Calculated properties

[HSE06 on r2SCAN geometries] amorphous Ga-Zn oxide (Ga:Zn = 1:1), O atom (bonded to 2 Ga and 1 Zn; 2.70 Å from the defect) at interstitial H (charge -1; as a hydroxyl; nearest metals Zn at 2.2 Å, Zn at 2.3 Å, Ga at 2.4 Å, Ga at 2.5 Å and Zn at 2.6 Å) (remark: such values missed their lab check; a learned potential made the glass; metals trap two of the electrons; includes a lasting rearrangement of the glass; the sign means little, as η is near 1): ¹⁷O C_Q = -5.39 MHz
[PBEsol ΔSCF on HSE06 geometries] SiO2/4H-SiC (polar faces), O atom (bonded to 1 H at 1.02 Å and 2 Si at 1.76 to 1.81 Å; bonded to the added H; 2.7 Å into the amorphous SiO2 from the interface at the Si face (0001) of 4H-SiC) at an O vacancy with added 2 H (charge +2; 1.2 Å into the amorphous SiO2 from the interface at the Si face (0001) of 4H-SiC) in a stack (remark: atoms' shifts narrowly missed their lab check; one small model of the interface; the passivant doesn't stay bonded at the defect): O 1s binding energy shift relative to the average inside the defect-free amorphous SiO2 = 2.39 eV, O 1s ΔBE (initial-state part, ref. mean BE inside a-SiO2 without the defect) = 2.90 eV, O 1s final-state shift, referenced to the mean peak position in the interior of the pristine amorphous SiO2 = -0.51 eV
[GGA-PBEsol] Ir [Fm-3m], adsorbed atomic N on the (111) surface, unreconstructed, with the B step (close-packed, with a triangular microfacet), on the vicinal (332) surface with terraces 12.5 Å wide, one N per 8.1 Å of step, with N at the step, bonded to 2 Ir of the step's edge: height relative to the unrelaxed step edge = 0.99 angstrom, lateral offset from the unrelaxed step edge toward the lower terrace = 0.49 angstrom, minimum N-Ir distance = 1.85 angstrom
[r²SCAN] beta-Si3N4, vacancy–aluminum defect pair (VN–AlSi), on the N site with 3 Si neighbours at a mean 1.74 Å, net spin 1 μB at charge -1 and 0 μB at charge -2 (remark: the pair isn't bound at some charges; such barriers missed their lab check, and real ones can be far lower): Eb,n (classical, CC diagram, q = -1 before capture) = 0.16 eV, Marcus barrier for electron capture in charge state -1 = 0.16 eV, ΔEb for hole capture, q = -2 (classical, from potential energy curves along the configuration coordinate) = 2.40 eV, Eb (Marcus), hole capture, q = -2 = 1.77 eV
[rev-vdW-DF2//r2SCAN+rVV10] Ge(100)-(2×1), with one OH and one H on each dimer, and every OH on the same side of the row, reaction O-H* + Ta(NMe2)5 → O-Ta(NMe2)4* + HNMe2 (first ligand exchange), 1.28 nm² cell (remark: not checked against measurements): ΔE_ads before reaction (negative if bound) = -0.79 eV, reaction energy after desorption of the gaseous product, relative to the separated reactants = -1.14 eV, E_rxn at the most stable site found (separated products vs. separated reactants) = -1.39 eV, reaction energy excluding product desorption (separated reactants to adsorbed products) = -1.99 eV, desorption energy of the gaseous product = 0.85 eV
[RPBE ΔSCF on r2SCAN+rVV10 geometries] bare (110)-oriented tungsten surface, surface W atom (bonded to 10 W, and to I of the adsorbate; level with the adsorbate-free surface's top heavy atom; one of 6 alike) beside reacted TiI4 (split into I3Ti (on W) and I (on W)), coverage 0.88 per nm² (remark: its lab check passed, but had no case like this; other products may be lower): EB(W 4f7/2) (EF = 0, calibrated to one experimental line) = 31.17 eV, binding energy offset of the tungsten 4f7/2 photoemission peak from the substrate's own peak = -0.23 eV
[r2SCAN on HSE06 geometries] hafnon (HfSiO4), lanthanum–lanthanum defect pair (LaHf–LaHf), charge -1, spin 1/2, about C2h symmetry, nucleus: O with 1 Si at 1.62 Å and 2 Hf at 2.06 to 2.33 Å, 6.27 Å from the atom with the most spin, mean of 2 alike: oxygen-17 quadrupole coupling constant (QCC) = -2.56 MHz, net unpaired spin inside the atomic Voronoi polyhedron = 0.027 electrons
[PBEsol on r2SCAN+rVV10 geometries] periodic (111) heterostructure of alternating SrTiO3 and BaZrO3 perovskite layers, 1 and 1 cation planes in turn, stress-free, space group I-4, pseudocubic axes a ≤ b ≤ c (remark: not checked against measurements; its symmetry isn't settled): mean Born effective charge Z*aa of Sr = 2.56 e, mean Born charge of strontium in the b direction = 2.56 e, mean Sr Born charge Z* parallel to the c axis = 2.61 e, mean Born effective charge Z*aa of Ba = 2.71 e, mean Born charge of barium in the b direction = 2.71 e, mean Ba Born charge Z* parallel to the c axis = 2.76 e
[LAK ΔSCF on r2SCAN geometries] amorphous In-Zn-O with In:Zn = 5:1, O atom (neighbours Zn at 2.09 Å (which has 4 O), In at 2.11 Å (5 O), In at 2.16 Å (5 O), In at 2.21 Å (6 O)), defect-free, quenched sample 6 (remark: not checked against measurements; a learned potential made the glass): EB(O 1s) − ⟨EB(O 1s, defect-free film)⟩ = 0.58 eV
[GGA-PBEsol] Ta diffusion along the Σ5 (210)[001] symmetric tilt grain boundary in bcc Mo (remark: the same calculation in r2SCAN missed its lab check): ΔE_sub of Ta relative to the most stable Ta state there = 0.00 eV, Ta interstitial(cy) energy relative to the Ta ground-state configuration there = 2.05 eV
[r2SCAN+rVV10] bare m-ZrO2(001) + 2.8 HCl(ads)/nm² in a rearranged geometry, 1.07 nm² cell (remark: a rebuilt layer, which a real surface needn't reach; from a provisional projection): initial mean ICOHP of intact O–Zr backbonds, surface O later bonded to 1 added H = -6.40 eV, post-modification mean ICOHP of surviving back bonds to Zr at surface O bonded to 1 added H = -4.04 eV
[r2SCAN+rVV10] hydroxylated α-cristobalite SiO2(101) with 4.9 single silanols per nm², reaction O-TaCl4* + AlHMe2 → O-TaHCl3* + AlMe2Cl (ligand swap with a co-reactant; following O-H* + TaCl5 → O-TaCl4* + HCl; the grafted Ta is bonded to one O and one OH of the surface), 1.63 nm² cell (remark: the saddle may be that of another motion): ZPE(TS) − ZPE(adsorbed state) = -0.02 eV, ΔE_ZPE of the TS with respect to the separated reactants = 0.07 eV